{"formula": "strontium cadmium tin germanide (Sr₃Cd₂SnGe)", "sg": "Imm2, no. 44", "xc": "r2SCAN", "volume [Å³ per atom]": 32.1}
{"formula": "TaNb3As2P2", "sg": "C2", "case": "+1.5% biaxial strain in the (001) plane", "xc": "r2SCAN", "volume [Å³ per atom]": 17.1}
{"formula": "intermetallic Pd₂CuSn", "sg": "P4/mmm, no. 123", "case": "under 2 GPa pressure", "xc": "SevenNet-l3i5 (machine-learned potential)", "volume [Å³ per atom]": 15.6}
{"formula": "intermetallic Fe₇Pd", "sg": "I4/mmm, no. 139", "case": "at the lattice parameters of Fe₇Ni", "xc": "HSE06", "computed band gap [eV]": 0.00}
{"formula": "niobium aluminum carbide (Nb₄AlC₂)", "sg": "R3̄m, no. 166", "xc": "PBEsol", "elastic constant C33 [GPa]": 325.4, "elastic constant C44 [GPa]": 77.34, "Poisson's ratio (Hill average)": 0.294, "longitudinal speed of sound in a polycrystal [km/s]": 6.781, "transverse speed of sound in a polycrystal [km/s]": 3.665, "elastic Debye temperature [K]": 502.5}
{"formula": "intermetallic Nb₃Mo₁₃", "sg": "Amm2, no. 38", "case": "under 20 GPa pressure", "xc": "HISS", "computed band gap [eV]": 0.00}
{"formula": "YCoIn5", "sg": "P4/mmm", "case": "+2.4% uniaxial strain along [001]", "xc": "PBEsol", "volume [Å³ per atom]": 21.6}
{"formula": "intermetallic Hf₃Mn₂Ag", "sg": "P4/mmm, no. 123", "xc": "r2SCAN", "reflectance at 589 nm [%]": 49.98, "refractive index at 589 nm": 3.983, "extinction coefficient at 589 nm": 2.650, "refractive index at 193 nm": 1.508}
{"formula": "MoSn3S7Te", "sg": "P3m1", "xc": "rev-vdW-DF2", "density of states within about 0.4 eV of the Fermi level [states/eV per atom]": 0.423}
{"formula": "C₁₀H₁₀AgN₂S₈", "sg": "P1̄, no. 2", "xc": "r2SCAN+D3(BJ)", "density of states within about 0.4 eV of the Fermi level [states/eV per atom]": 0.165}
{"formula": "scandium titanium tin nitride (Sc₃TiSn₂N₂)", "sg": "P3m1, no. 156", "case": "-1.6% equibiaxial strain in (0001)", "xc": "r2SCAN", "density of states within about 0.2 eV of the Fermi level [states/eV per atom]": 0.368, "energy relative to the unstrained cell [meV/atom]": 7.489, "mean in-plane stress, positive in tension [GPa]": -4.807}
{"formula": "Hf2Ge2TiO10", "sg": "R3m", "case": "on the lattice of Hf2Zr2TiO10", "xc": "r2SCAN", "hole mass (harmonic mean over directions) [m_e]": 1.018}
{"formula": "C14H10Br2", "sg": "P21/c", "case": "at 1.5 GPa", "xc": "r2SCAN", "hole mass (harmonic mean over directions) [m_e]": 5.122}
{"formula": "iron platinum palladium antimonide (FePt₄PdSb)", "sg": "P4/mmm, no. 123", "xc": "optPBE-vdW", "density of states within about 0.4 eV of the Fermi level [states/eV per atom]": 0.618, "largest spin moment on one atom [μB]": 3.287}
{"formula": "TlSe-type InGaSe₂", "sg": "I4/mcm, no. 140", "case": "I4/mcm starting geometry", "xc": "WC", "energy of formation [eV per atom]": -0.52}
{"formula": "intermetallic Ta₃V₄", "sg": "I4/mmm, no. 139", "xc": "r2SCAN", "bulk modulus [GPa]": 195}
{"formula": "intermetallic PrMnTiSn₂", "sg": "I4̄m2, no. 119", "xc": "mBEEF", "remark": "doubtful: it includes the strain energy of another functional's geometry", "energy of formation [eV per atom]": -0.48}
{"formula": "SbGaO2S", "sg": "P4mm", "xc": "PBEsol+D3(BJ)", "hole mass (harmonic mean over directions) [m_e]": 0.530}
{"formula": "Li7Cu", "sg": "Fmmm", "xc": "r2SCAN", "density [g/cm³]": 1.325, "mean distance to the nearest neighbour [Å]": 2.759, "lattice constant a [Å]": 5.911, "lattice constant b [Å]": 8.000, "lattice constant c [Å]": 11.88, "mean distance from the Li site to its 12 nearest neighbours [Å]": 2.934}
{"formula": "C₁₄H₈Fe₂N₆O₄S₄", "sg": "P1̄, no. 2", "case": "under 2 GPa pressure", "xc": "DD-RSH-CAM", "largest spin moment on one atom [μB]": 3.716}
{"formula": "hafnium tantalum cobalt silicide (HfTaCoSi₂)", "sg": "I4̄m2, no. 119", "xc": "LDA", "density of states within about 0.2 eV of the Fermi level [states/eV per atom]": 1.116, "largest spin moment on one atom [μB]": 0.000}
{"formula": "intermetallic VNi₇", "sg": "Fm3̄m, no. 225", "xc": "LDA", "density of states within about 0.2 eV of the Fermi level [states/eV per atom]": 1.337, "spin polarisation near the Fermi level [%]": -20.87, "largest spin moment on one atom [μB]": 0.306}
{"formula": "PNO", "sg": "Cc, no. 9", "xc": "MACE-MPA-0 (machine-learned potential)", "bulk modulus [GPa]": 48, "experiment": "PNO (cristobalite-type, I-42d): bulk modulus = 83 GPa (298 K, nonhydrostatic compression, Birch-Murnaghan fit spanning a subtle transition at 12-20 GPa, synchrotron X-ray diffraction)"}
{"formula": "intermetallic Mn₂Fe₃Co₂", "sg": "Cm, no. 8", "case": "+1.8% shear, axes [010] and [001]", "xc": "HSE12", "density of states within about 0.2 eV of the Fermi level [states/eV per atom]": 0.219, "spin polarisation near the Fermi level [%]": -15.25, "largest spin moment on one atom [μB]": 3.671}